DFT results

crystal  space group  system  functional  remark  result
SiBrI3* dissociation to SiBrI2* and I* on Mo/Si-terminated t-MoSi2(110)  -  -  RPBE//rev-vdW-DF2  not checked against measurements  reaction energy for separately adsorbed reactants and products -0.84 eV
ScAl7N8  Cm  substitutional Gd impurity at the Sc site, ordered alloy  r2SCAN with HSE06 band edges + a polaron self-interaction correction  -  zero-phonon line (ZPL) for electron capture at q = +1 4.46 eV; relaxation energy for electron capture in charge state +1 0.71 eV; mean energy of the phonons coupled to electron capture by a center of charge +1 69 meV; lower-bound estimate of the Huang–Rhys parameter S for electron trapping in charge state +1 10.3; classical barrier for nonradiative electron capture in the +1 charge state 4.92 eV; emission bandwidth at 300 K for electron capture by a center of charge +1 0.56 eV
alpha-quartz silicon(IV) oxide  -  defect pair of a substitutional Ga impurity at the Si site and a substitutional Mg impurity at the Si site, charge 0, spin 1/2, about C1 symmetry, nucleus: Si with 4 O at 1.58 to 1.72 Å, 2.42 Å from the atom with the most spin  HSE  -  atomic spin population (Voronoi partitioning) 0.002 electrons; s contribution to the site's PAW-sphere spin magnetisation -0.001 electrons; p-orbital spin population in the atom's PAW sphere -0.002 electrons; d contribution to the site's PAW-sphere spin magnetisation 0.002 electrons
clean (111) surface of platinum  -  surface Pt atom (bonded to 9 Pt, and to Si of the adsorbate; 0.2 Å above the adsorbate-free surface's top heavy atom) beside the adsorbed product of the step SiH2Cl2 → SiH2Cl* + Cl*, surface coverage 0.94 nm⁻²  PBEsol ΔSCF on r2SCAN+rVV10 geometries  its lab check passed, but had no case like this; the program warned about the relaxation's electronic state; the product may have lower forms  Pt 4f7/2 BE (vs. EF, one-point calibration to experiment) 71.59 eV; EB(Pt 4f7/2) − EB(substrate Pt 4f7/2) 0.52 eV
columbium (Nb)  Im-3m  pure shear stress on the (112) plane in the [11-1] direction  r²SCAN  the structure may change to another form before the highest stress  bond length d of the most stretched Nb–Nb pair at a shear strain of 28% 3.325 Å
hafnium(III) nitride (HfN)  Fm-3m  tensile axis ∥ [110], all other σij = 0  RPBE  -  true stress in tension at 15% strain 34.6 GPa; true stress in tension at 17.5% strain 37.0 GPa
C substituting for O in a stack of a-HfO2 and a-SiO2 between TiN(001) electrodes, with 1.7 extra O per nm²  -  10.6 Å from the electrode's outer plane at interface 1 (with the amorphous HfO2) and 1.6 Å from the boundary between the oxides, in the amorphous HfO2, at a site bonded to 3 Hf, 8.6×10¹³ per cm²  LAK  one site in one model  defect charge state with EF aligned to the electrode Fermi level -2 e; number of electrons donated to the metal gate by the defect, Bader partitioning -0.96; Bader effective charge of the C atom (negative = electrons gained) -1.98 e
breaking of the Al-O bond in a cluster model of Al2O3, AlF2(H2O)-OAl(OH)2(H2O), by HF with H3O⁺ participation in the aqueous phase  -  via initial addition of the incoming ligand to the metal, 1 M etchant as a preformed complex, 3 added explicit waters  ωB97M-V/C-PCM//B3LYP-D4  this method missed its lab check; includes the metal's uptake of water; the metal may hold too few waters; forms with a further bridge, which can be much lower, were left out  Gibbs free energy of the reactant complex relative to the separated reactants at 25 °C -89.3 kJ mol⁻¹; Gibbs free energy change at 25 °C from the separated reactants to transition state 1 (Al-F bond-forming step) -63.2 kJ mol⁻¹; ΔG of the intermediate vs. separated reactants (bond intact, new ligand other than H2O on the metal, 25 °C) -124.2 kJ mol⁻¹; Gibbs free energy of TS2 (Al–O bond cleavage) relative to the separated reactants at 25 °C -80.2 kJ mol⁻¹; G_rel of the product complex (25 °C, reference: infinitely separated reactants) -84.0 kJ mol⁻¹